ReTi2Hf [Immm]
functional: MACE-MPA-0 (machine-learned potential)
compression modulus: 160 GPa

Cu5ZrP [P4/mmm]
functional: PET-MAD-S 1.6 (machine-learned potential)
compression modulus: 119 GPa

In2ScYN4 [R-3m]
functional: MACE-MPA-0 (machine-learned potential)
compression modulus: 136 GPa

Ca3Al2GaSi2TaO14 [C2]
functional: SevenNet-0 (machine-learned potential)
compression modulus: 98 GPa

SrCuGa [P63/mmc]
functional: PET-OMAD-S (machine-learned potential)
compression modulus: 42 GPa

CuNi4Hf [F-43m]
functional: MACE-MPA-0 (machine-learned potential)
compression modulus: 190 GPa

La2N [P4/mmm]
functional: SevenNet-0 (machine-learned potential)
compression modulus: 59 GPa

Ca2VNi2 [C2/m]
functional: r²SCAN
compression modulus: 64 GPa

Zn4SSeTe2 [P3m1]
functional: GGA-PBEsol
compression modulus: 58 GPa

ScInRb2S4 [P-3m1]
functional: PET-MAD-S 1.6 (machine-learned potential)
compression modulus: 50 GPa

Ba2Cs2AsSb [P4mm]
functional: GGA-PBEsol
compression modulus: 14 GPa

TaHf2C3 [P-3m1]
functional: GGA-PBEsol
compression modulus: 281 GPa

GaAlCdSe2Te2 [C2]
functional: MACE-MPA-0 (machine-learned potential)
compression modulus: 32 GPa

HfSc2Se4 [Cmmm]
functional: GGA-PBEsol
compression modulus: 69 GPa

ZnNi3CuHf [R3m]
functional: GGA-PBEsol
compression modulus: 185 GPa

TiNbMoGa [P4mm]
functional: HSE
compression modulus: 175 GPa

InGa3N3As [P3m1]
functional: MACE-MPA-0 (machine-learned potential)
remark: doubtful: the cell is unstable against strain in DFT
compression modulus: 40 GPa

Ag2MgGeS2Te2 [Fmm2]
functional: PET-OMat-S (machine-learned potential)
compression modulus: 43 GPa

C2GeSi9 [P3m1]
functional: GFN1-xTB (tight binding)
compression modulus: 93 GPa

CdAu2I4 [P-42m]
functional: PET-OMat-S (machine-learned potential)
compression modulus: 15 GPa

ZnHg2CdTe4 [Amm2]
functional: MACE-MPA-0 (machine-learned potential)
compression modulus: 36 GPa

SnAu2Mg [Fm-3m]
functional: PET-OMat-S (machine-learned potential)
compression modulus: 76 GPa

In2Ga4AsP3BiSb [C2]
functional: PET-OMAD-S (machine-learned potential)
compression modulus: 58 GPa

AuMoTi2 [Ama2]
functional: PET-OMAD-S (machine-learned potential)
compression modulus: 169 GPa

SnMnMg [P4/nmm]
functional: HSE
compression modulus: 50 GPa

Ge4PbC3 [P3m1]
functional: LDA
compression modulus: 113 GPa

CdYCsCl6 [P312]
functional: PBE0-1/3
compression modulus: 14 GPa

RbLiSe [P4/nmm], on the lattice of KLiSe
functional: PET-OMat-S (machine-learned potential)
compression modulus: 31 GPa

Ta3Nb [P4_2/mmc]
functional: GGA-PBEsol
compression modulus: 198 GPa

Al9Cu2Sr [P6/mmm]
functional: MACE-MPA-0 (machine-learned potential)
compression modulus: 67 GPa

ZnMgCa4O6 [C2/m]
functional: HSE
compression modulus: 130 GPa

Li2KRbSe2 [P4mm]
functional: GGA-PBEsol
compression modulus: 25 GPa